Simulation summary

At the r²SCAN level, RhLaP (#109) shows a band centre from the Fermi level (filled shells, P 3p) of -3.51 eV. At the r²SCAN level, Ba2ZnGe3 (P63/mmc) shows a resistivity times mean free path along worst axis of 305 ×10⁻¹⁶ Ω m².